First-principles data

* isolated slab with 8 metal-atom layers built from bulk ferroelectric Pca21 Hf0.5Zr0.5O2 in the (011) orientation, polar axis c, Hf and Zr in alternate planes, with 1 × (O replaced by 2 Cl) on each face per 37 Å² cell, faces named by its polarization as cut: r²SCAN+rVV10 (remark: not checked against measurements; the film left that phase as it relaxed, and what it became depends on the search) change from the bulk in the spacing between cation layers 1 and 2 (counted from the polarization's positive face) -15.1 %, change from the bulk in the spacing between cation layers 2 and 3 (counted from the polarization's positive face) 9.8 %, change from the bulk in the spacing between cation layers 3 and 4 (counted from the polarization's positive face) -4.1 %, change from the bulk in the spacing between cation layers 4 and 5 (counted from the polarization's positive face) 3.6 %, change from the bulk in the spacing between cation layers 5 and 6 (counted from the polarization's positive face) -2.3 %, change from the bulk in the spacing between cation layers 6 and 7 (counted from the polarization's positive face) 7.8 %
* m-HfO2 (001) slab in vacuum (P21/c, 6 cation layers), with 1 × (O added as a peroxide) on each face per 26 Å² cell: r²SCAN+rVV10 (remark: not checked against measurements) change from the bulk in the spacing between cation layers 1 and 2 (counted from the surface, mean of both faces) 0.8 %, change from the bulk in the spacing between cation layers 2 and 3 (counted from the surface, mean of both faces) 0.8 %, change from the bulk in the spacing between cation layers 3 and 4 (counted from the surface, mean of both faces) 0.7 %
* isolated slab with 5 metal-atom layers built from bulk antipolar Pbca ZrO2 in the (211) orientation, indexed on a 10.1 × 5.3 × 5.1 Å cell, at +3% biaxial strain, bare: r²SCAN+rVV10 (remark: this method missed its lab check) change from the bulk in the spacing between cation layers 1 and 2 (counted from the surface, mean of both faces) -0.2 %, change from the bulk in the spacing between cation layers 2 and 3 (counted from the surface, mean of both faces) -1.8 %
* freestanding anatase-phase (I41/amd) TiO2 nanosheet with (100) faces and 4 cation layers, bare: r²SCAN+rVV10 (remark: this method missed its lab check) change from the bulk in the spacing between cation layers 1 and 2 (counted from the surface, mean of both faces) -21.5 %, change from the bulk in the spacing between cation layers 2 and 3 (counted from the surface, mean of both faces) 21.5 %